compound & space group & case & method & surface formation energy [J/m^2] \\
\hline
GaAg₂BaGe & P4/nmm & (100) surface plane, 4.5-Å-thick slab & PBEsol & 0.8 \\
Pt₃IrSb₈ & R3̄ & (0001) surface plane, 3.7-Å-thick slab & PBEsol & 0.7 \\